According to DFT (r2SCAN), Nb₄InB₆S₂ [P6̄m2, No. 187] has a bulk modulus of 133 GPa.